Computed values

bismuth manganese trioxide (#146); PBEsol (remark: not the ground state); mass per unit volume 8.721 g/cm3; avg. NN distance rNN 2.012 Å; cell length a 5.525 Å; lattice constant c 13.48 Å; average distance from the Mn site to its 6 nearest neighbors 2.002 Å [measured: BiMnO3 (perovskite): density 8.43 g/cm³ (from unit-cell volume)]
C10H5Cl2NO2 (#2), pressure: 1 GPa; mBJ; calculated band gap 3.37 eV
Ti2Pt2SiGe (#11), pressure: 8 GPa; PBEsol; volume per atom 14.4 Å³/atom
HfAgCuAl (#216); HSE06; density of states within about 0.2 eV of the Fermi energy 0.262 states/eV per atom; ⟨vF⟩ 9.115 10⁵ m/s
Cs3ClBr2 (#164); PBEsol; volume per atom 44.6 Å³/atom
TiMo4Al (C2/m), +1.5% uniaxial strain along [001], other dimensions held; LDA; density of states within about 0.2 eV of the Fermi energy 0.837 states/eV per atom
FeRh2Pt3 (#8), fixed FeCo2Pt3 cell; PBEsol; avg. NN distance rNN 2.569 Å; average distance from the Rh site to its 12 nearest neighbors 2.652 Å
oldhamite (calcium sulphide); AM05; CBM effective mass 0.41 m0
TiVCSi (#164), -2.4% axial strain in the [0001] direction; PBEsol; volume per atom 11.7 Å³/atom
AuAlGeSe4 (#82); HSE06; volume per atom 25.1 Å³/atom
HfMoNb (#107); PET-OMAD-S (machine-learned potential) (remark: doubtful: the cell is unstable against strain in DFT); bulk modulus 139 GPa
BiTl2FeO6 (P1), spins parallel; PBEsol; volume per atom 13.6 Å³/atom
In3Cu2Co2Sb3 (#156); PET-OMat-S (machine-learned potential); frequency of the lowest Γ-point optical mode (negative values denote imaginary frequencies) 45.50 cm^-1
scandium sesquitelluride (#70), pressure: 0.5 GPa; HSE06; calculated band gap 0.61 eV
CaPbY4O8 (#216); LDA; formation energy from the elements -3.42 eV per atom
dinickel boride (#140), +1% axial strain in the [001] direction; PET-OMAD-S (machine-learned potential); strain energy 0.696 meV atom⁻¹; stress along the uniaxial loading direction (positive for tension) 2.631 GPa